| compound | system | theory | minimum Al-O distance between adsorbate Al and surface O [Å] | shortest H-bond distance r(H···Cl), surface O-H donor [Å] | largest change in Al–Cl bond distance upon adsorption [Å] | largest change in Al–C bond distance upon adsorption [Å] |
|---|---|---|---|---|---|---|
| AlEt2Cl adsorbed on hydroxylated α-Al2O3(0001), with 15.3 bridging OH per nm² | associative (non-dissociative) adsorption at 0.73 nm⁻² | r²SCAN+rVV10 | 1.90 | 2.15 | 0.110 | 0.039 |